First-principles data

Compound	System	Functional	Remark	⁹¹Zr anisotropic hyperfine coupling constant b (A∥ = a + 2b) [MHz]
m-ZrO2	Ga_Zr-F_i pair, charge -1, spin 1/2, about C1 symmetry, nucleus: Zr with 7 O at 2.09 to 2.29 Å and 1 F at 2.15 Å, 2.22 Å from the atom with the most spin	PBEsol on HSE06 geometries	this charge is never the stable one; the isotropic part lacks core polarization	0.55